First-principles data

| Compound | Space group | Case | Theory | Remark | Result | observed |
|---|---|---|---|---|---|---|
| ZrReSi | P$\bar{6}$2m | - | DFT (PBEsol) | - | mean atomic volume 15.8 Å^3/atom | - |
| ordered ZnSe$_{0.5}$Te$_{0.5}$ | P3m1 | - | DFT-LDA | without LO-TO splitting | ω$_{max}$(Γ) 223 cm^-1 | - |
| ordered InP$_{0.25}$As$_{0.5}$Sb$_{0.25}$ | R3m | (0001)-plane biaxial strain: -0.75% | GFN1-xTB (tight binding) | - | E(ε) − E(0) 0.802 meV/atom; mean in-plane stress (negative in compression) -0.604 GPa | - |
| Sn3Ge2SiN8 | Pm | - | DFT-LDA | - | calculated band gap 1.01 eV | - |
| alpha-WO$_3$ | P4/ncc | - | HSE06@PBE | - | calculated band gap 2.75 eV | WO3 (P21/c): band gap 2.7 eV (indirect) |
| ordered AgMg$_{0.5}$Hg$_{0.5}$AsS$_3$ | P1 | - | DFT (PBEsol) | - | ΔE$_f$ -0.34 eV/atom | - |
| PbLaAlO4 | I4mm | - | r²SCAN+rVV10 | - | mean atomic volume 12.7 Å^3/atom | - |
| SnCdSe2 | R3m | - | DFT (PBEsol) | - | K$_0$ 41 GPa | - |
| Fe14CoNi | Cmmm | - | DFT (PBE) | - | density of states N(E) averaged over approximately E$_F$ ± 0.4 eV 0.855 states/eV per atom; DOS spin polarization near E$_F$ -7.57 %; highest spin magnetic moment among all atomic sites 2.538 μ_B | - |
| ordered CdS$_{0.4}$Se$_{0.2}$Te$_{0.4}$ | R3m | - | rSCAN | - | calculated band gap 0.33 eV | - |
| MoWO$_5$ | Pmma | - | DFT (PBE) | - | density 6.941 g/cm³; nearest-neighbor distance averaged over all atoms 1.904 Å; unit-cell parameter a 7.288 Å; cell parameter along the b axis 3.805 Å; lattice constant c 6.208 Å; avg. NN distance at the Mo site (6 neighbors) 1.988 Å | - |
| NaLi2CuS2 | P-6m2 | - | PET-OMat-S (machine-learned potential) | - | ΔE$_f$ -0.74 eV/atom | - |